Computed values

NdAu2Al2 intermetallic in No. 129, (100)-oriented surface by r2SCAN meta-GGA → work function Φ 4.16 eV
yttrium cobalt silicide YCo9Si4 in No. 140, (100)-oriented surface by r2SCAN meta-GGA → work function Φ 3.94 eV
Nd5Ge3O in No. 193, (11-22)-oriented surface by r2SCAN meta-GGA → work function Φ 2.92 eV
zirconium ruthenium oxide Zr6RuO in No. 2, (11-1)-oriented surface by r2SCAN meta-GGA → work function Φ 4.01 eV